Calculated properties

* diamond-cubic Ge in Fd-3m, (001) surface, 7.1 Å film, hydrogen-capped: r²SCAN surface energy relative to the bulk and H2 molecules 0.628 J/m²
* beta-Ga2O3(100) surface, 17.9 Å thick film: GGA-PBEsol mean distance to the nearest neighbour 1.865 Å, distance between the film's outermost nuclei 16.00 Å, shortest distance between two atoms 1.827 Å